Calculated properties

Crystal  Symmetry  System  Method  Remark  Result
orthorhombic titanium disilicide (TiSi2)  Cmcm, No. 63  free-standing 0.53 nm thick (001) film, 3 ML, T = 300 K, I ∥ [100]  PBEsol on rescaled r2SCAN geometries  not checked against measurements  ballistic-limit G/W 5.88 G₀/nm; specific ballistic conductance G_b/A 0.856 ×10¹⁵ S/m²; per-area ballistic conductance ratio (G/A)/(G/A)_bulk 2.26; relative conductivity σ/σ_bulk (constant-τ approximation, same τ for both) 2.56
C2HF3⁻ + H dissociation channel of electron attachment to an isolated CHF2CHF molecule  -  parent molecule: 1,2,2-trifluoroethyl radical  PBE0-D3(BJ)//ωB97X-D3(BJ)  not checked against measurements  thermodynamic threshold energy at 0 K 2.45 eV
cubic nickel disilicide (NiSi2)  Fm-3m, No. 225  -  r2SCAN + defect scattering theory  not checked against measurements; this defect holds the excess only below a site fraction of about 8e-03 at 400 °C; the real crystal may never be dilute in its defects  off-stoichiometry residual resistivity coefficient per at.% Ni excess, for Ni-rich material with V_Si vacancies at low defect concentration 43.5 μΩ cm
the (30-31) twin boundary in WC-type MoP  -  -  PBEsol  not checked against measurements; the cut leaves faces that lie above the crystal's plain ones  work of separation into two free surfaces 3.90 J/m^2
amorphous indium zinc oxide (In:Zn = 5:1 in atomic ratio) with interstitial hydrogen  -  number of atoms: 174, sample index: 3, Fermi level: CBM, reference: ½H2  HISS  a learned potential made the glass; the activation energy is too high, to judge by measurements; corrected for the glass's own relaxation  formation plus migration energy for long-range diffusion, from the lowest-energy site, charge state +1 -0.13 eV
NH3 on CH-precovered Ru(0001) (9.8 CH/nm²)  -  surface cell area 1.02 nm²  optB88-vdW//rev-vdW-DF2  the same calculation in rev-vdW-DF2 missed its lab check on clean surfaces  adsorption energy E_ads (negative = bound) -1.05 eV; adsorption energy difference from the bare surface (positive if weaker) 0.12 eV
bulk LiF  Fm-3m  etch reaction LiF(s) + PMe3(g) → LiF(PMe3)(g)  RPBE//r2SCAN+rVV10  only r2SCAN+rVV10 has a lab check's verdict  overall energy of reaction per atom etched 1.66 eV
gas-phase dissociation SiCl2(SMe2)⁺ → SiCl(SMe2)⁺ + Cl  -  -  ωB97M-V//ωB97X-D3(BJ)  not checked against measurements  E_diss at 0 K 2.76 eV
polar orthorhombic ZrO2 (space group Pca2_1) with 12.5% of the cations replaced by Al and 12.5% by Nb  -  0 GPa, Zr24Al4Nb4O64 quasirandom supercell, single configuration  LDA  not checked against measurements  a-axis lattice parameter 5.211 Å; b-axis lattice parameter 4.935 Å; unit-cell parameter c 4.980 Å
AlN(0001) covered by 3/4 ML NH2 + 1/4 ML NH3 at Al atop sites  -  band of the less bonded N-H stretch of hydrogen-bonded NH2 bonded to Al (3 modes per cell), cell area 1.0 nm²  PBEsol  the slab has an unscreened polarization field  mean harmonic wavenumber weighted by IR intensity 3412 1/cm
amorphous SiO2 with 4.1 OH per nm²  -  reaction [C4H12NSi]* + Mo(PhEt)2 → [C4H12NSi]Mo(PhEt)* + PhEt (Mo(PhEt)2 = bis(ethylbenzene)molybdenum) at a full inhibitor layer of bis(dimethylamino)dimethylsilane (bound by SiMe2(NMe2)2 + H* → SiC4H12N* + C2H7N; 2.1 per nm²), less one molecule per cell,, 1.45 nm² cell  optB88-vdW//r2SCAN+rVV10  not checked against measurements; a lower path may exist; from a constrained structure, not a true saddle; one patch of a glass that a learned potential made; the reference layer relaxed to a lower form; the slab has a lower form  TS energy relative to separated reactants 1.20 eV; activation energy E_a referenced to the adsorbed state 2.46 eV
a-InGaZnO4 (cooling rate 270 K/ps)  -  Zn atom (bonded to 5 O; to 4 O without the defect; 3.61 Å from the defect) at an O vacancy (charge 0; the missing O was bonded to 2 In and 1 Ga; nearest metals Ga at 1.1 Å, In at 2.0 Å, In at 3.0 Å, Zn at 3.2 Å and In at 3.6 Å)  r2SCAN  such values missed their lab check; a learned potential made the glass; includes a lasting rearrangement of the glass  ⁶⁷Zn quadrupole coupling C_Q (eQV_zz/h) 11.9 MHz; quadrupolar asymmetry 0.89
insertion Ta(CH3)3Cl2(g) + SiH2(g) → Ta(SiH2Cl)(CH3)3Cl(g)  -  -  r2SCAN-D4//ωB97X-D3(BJ)  the same calculation in ωB97M-V missed its lab check on transition metals' reaction enthalpies; the bond is only partly broken in the product  enthalpy of reaction at 298 K -161.9 kJ/mol
reaction Ta(N(CH3)2)5(NH)* → Ta(N(CH3)2)4(NH)* + N(CH3)2* on N-terminated ε-TaN(10-11)  -  -  optB88-vdW//rev-vdW-DF2  the same calculation in rev-vdW-DF2 missed its lab check  reaction barrier measured from the adsorbed reactant 0.64 eV
splitting of Al(CH3)I2* into AlI2* and CH3* on the Al3Ti(110) surface with aluminum as the outermost layer  -  -  harmonic transition-state theory on optB88-vdW//rev-vdW-DF2  the same calculation in rev-vdW-DF2 missed its lab check on barriers  base-10 logarithm of the forward reaction rate constant in s⁻¹ at 200 °C 8.8; base-10 logarithm of the forward reaction rate constant in s⁻¹ at 300 °C 9.3; base-10 logarithm of the forward reaction rate constant in s⁻¹ at 400 °C 9.7; log10 of the reverse rate constant in s⁻¹ at 300 °C, per site at unit coverages 10.9; log10 of the reactive sticking coefficient at 300 °C 0.0
the gas-phase silylation HfCl4 + SiH4 → Hf(SiH3)Cl3 + HCl  -  -  ωB97X-D3(BJ)  -  298 K reaction entropy at 1 bar 23.4 J/(mol K); ΔZPVE from reactants to products -4.6 kJ/mol